Task: estimate the HSE06 result for TcHg7Mg8Te16 (space group R3m).
Answer: calculated band gap 0.88 eV

Q: What does HSE06 give for Al30MnGeO48 (space group P1)?
A: The calculated band gap is 4.37 eV.

Task: estimate the HSE06 result for CaC3H3Br2 (space group P-3).
Answer: calculated band gap 3.09 eV

Task: estimate the HSE06 result for ordered Mg0.25Zn0.75Se (space group P-43m).
Answer: calculated band gap 2.69 eV

Q: What does HSE06 give for CsPt2Te3 (space group P-3m1)?
A: The calculated band gap is 1.18 eV.

Q: What does r2SCAN give for Pt5V6Nb4B18 (space group P-3m1)?
A: The calculated band gap is 0.00 eV.

Q: What does HSE06 give for Hf9Y20N32 (space group Cm)?
A: The calculated band gap is 1.32 eV.

Q: What does HSE06 give for LuTlCl6 (space group R-3)?
A: The calculated band gap is 3.13 eV.

Q: What does HSE06 give for Y2Ba3Si3O12 (space group Ia-3d)?
A: The calculated band gap is 4.32 eV.

Task: estimate the r2SCAN result for Li3SbO6H6Cl2 (space group R-3m).
Answer: calculated band gap 4.01 eV

Task: estimate the HSE06 result for G-lanthanum pyrosilicate.
Answer: calculated band gap 6.94 eV

Task: estimate the r2SCAN+rVV10 result for Ba3VSe5 (space group Pnma).
Answer: calculated band gap 0.40 eV